Calculated properties

r²SCAN gives an In atom (bonded to 5 O at 2.05 to 2.41 Å) in a-InGaZnO (In:Ga:Zn = 2:3:1) (defect-free, melt-quenched sample 5) (remark: such values missed their lab check, which had only other elements; a learned potential made the glass) a ¹¹⁵In NMR quadrupolar coupling parameter C_Q of -207 MHz and a quadrupole asymmetry parameter η of 0.48. HSE06 on r2SCAN geometries gives an In atom (bonded to 6 O; 2.91 Å from the defect) at interstitial H (charge +1; as a hydroxyl; nearest metals Ga at 2.4 Å, Ga at 2.4 Å, In at 2.8 Å, In at 2.9 Å and Ga at 3.0 Å) in amorphous In-Ga oxide (In:Ga = 1:1) (remark: such values missed their lab check, which had only other elements; a learned potential made the glass; includes a lasting rearrangement of the glass) a ¹¹⁵In NMR quadrupolar coupling parameter C_Q of 39 MHz. LAK on r2SCAN geometries gives an In atom (bonded to 6 O; to 5 O without the defect; 2.52 Å from the defect) at interstitial H (charge +1; as a hydroxyl; nearest metals Ga at 2.5 Å, In at 2.5 Å, Ga at 2.7 Å, In at 2.7 Å and Ga at 3.0 Å) in amorphous indium gallium oxide with an atomic In:Ga ratio of 3:1 (remark: such values missed their lab check, which had only other elements; a learned potential made the glass; includes a lasting rearrangement of the glass) a ¹¹⁵In NMR quadrupolar coupling parameter C_Q of 302 MHz. HSE06 on r2SCAN geometries gives an In atom (bonded to 7 O at 2.10 to 2.43 Å) in amorphous In-Ga oxide (In:Ga = 2:1) (defect-free, quenched sample 4) (remark: such values missed their lab check, which had only other elements; a learned potential made the glass; the sign means little, as η is near 1) a ¹¹⁵In NMR quadrupolar coupling parameter C_Q of -236 MHz. r²SCAN predicts that an In atom (bonded to 5 O; 2.77 Å from the defect) at two interstitial H from a split H2 (charge 0; as one H on metal and a hydroxyl; the metals nearest to either H are In at 1.8 Å, Zn at 2.3 Å, Zn at 2.4 Å, In at 2.8 Å and In at 2.8 Å) in amorphous indium zinc oxide with an atomic In:Zn ratio of 5:1 (remark: such values missed their lab check, which had only other elements; a learned potential made the glass) has a ¹¹⁵In NMR quadrupolar coupling parameter C_Q of 300 MHz and a quadrupole asymmetry parameter η of 0.84. r²SCAN gives an In atom (bonded to 6 O; 2.50 Å from the defect) at interstitial H (charge +1; as a hydroxyl; nearest metals In at 2.5 Å, In at 2.5 Å, In at 2.6 Å, In at 3.1 Å and Ga at 3.3 Å) in a-InGaZnO (In:Ga:Zn = 3:2:1) (remark: such values missed their lab check, which had only other elements; a learned potential made the glass) a ¹¹⁵In NMR quadrupolar coupling parameter C_Q of 274 MHz and a quadrupole asymmetry parameter η of 0.27. HSE06 on r2SCAN geometries predicts that an In atom (bonded to 5 O; 3.88 Å from the defect) at an O vacancy with one H 2.9 Å away (charge -1; as H on metal; the missing O was bonded to 2 In, 1 Ga and 1 Zn; the metals nearest to the vacant site are Ga at 1.4 Å, In at 2.0 Å, In at 2.2 Å, Zn at 2.4 Å and Ga at 3.2 Å) in a-InGaZnO (In:Ga:Zn = 3:1:1) (remark: such values missed their lab check, which had only other elements; a learned potential made the glass; the structure isn't a minimum in HSE06; it may ionize in a larger cell; metals trap two of the electrons, and in HSE06 such forms are almost never as stable as charge +1) has a ¹¹⁵In NMR quadrupolar coupling parameter C_Q of 326 MHz. r²SCAN gives an In atom (with a share of the trapped electrons; neighbours O at 2.15, 2.23, 2.26, 2.29 and 2.33 Å; nearest metal In at 3.05 Å; 2.22 Å from the defect) at an O vacancy holding one H (charge -1; as H on metal; the missing O was bonded to 4 In; nearest metals In at 1.9 Å, In at 2.2 Å, In at 2.4 Å, In at 2.4 Å and In at 3.4 Å) in In$_2$O$_3$ with an amorphous structure (remark: such values missed their lab check, which had only other elements; a learned potential made the glass; it may ionize in a larger cell; metals trap two of the electrons, and in HSE06 such forms are almost never as stable as charge +1; includes a lasting rearrangement of the glass; the sign means little, as η is near 1) a ¹¹⁵In NMR quadrupolar coupling parameter C_Q of 141 MHz and a quadrupole asymmetry parameter η of 0.91. HSE06 on r2SCAN geometries gives an In atom (bonded to 6 O at 2.11 to 2.32 Å) in amorphous indium zinc oxide with an atomic In:Zn ratio of 2:1 (defect-free, melt-quenched sample 4) (remark: such values missed their lab check, which had only other elements; a learned potential made the glass) a ¹¹⁵In NMR quadrupolar coupling parameter C_Q of -196 MHz. HSE06 on r2SCAN geometries predicts that an In atom (bonded to 6 O; 3.73 Å from the defect) at an O vacancy holding one H (charge -1; as H on metal; the missing O was bonded to 1 Ga and 3 Zn; nearest metals Zn at 1.7 Å, Ga at 2.1 Å, Zn at 2.5 Å, Zn at 2.8 Å and In at 2.8 Å) in a-InGaZnO (In:Ga:Zn = 2:1:2) (remark: such values missed their lab check, which had only other elements; a learned potential made the glass; it may ionize in a larger cell; metals trap two of the electrons, and in HSE06 such forms are almost never as stable as charge +1) has a ¹¹⁵In NMR quadrupolar coupling parameter C_Q of 215 MHz.